Calculated properties

| compound | case | theory | remark | desorption energy of the gas-phase product [eV] |
|---|---|---|---|---|
| SiO₂ (amorphous, free surface OH: 1.4 nm⁻²) | etch step (*O)2Si(OH)2 + H2O(g) + H2O(g) → (*O)Si(OH)3 + *OH + H2O(g) (H2O breaking the Si-O back bond, with a second H2O as the proton's relay; once the site has reacted with 1 H2O), at the Si atom initially coordinated to four O atoms at 1.61, 1.62, 1.63 and 1.63 Å, breaking the 1.63 Å bond, 1.45 nm² supercell | HSE06-D3(BJ)//r2SCAN+rVV10 | not checked against measurements; a better way to the gas may need less; one patch of a glass that a learned potential made; one site of one small amorphous model; the surface is metastable, as it has a lower form | 0.46 |